Calculated properties

crystal  symmetry  method  result
rhombohedral TlPb2BiSe4(01-18)  R-3m  r2SCAN+rVV10  surface energy 0.36 J/m2
Re2CoGaGe4  P-4n2  r²SCAN  average volume per atom 15.1 Å^3/atom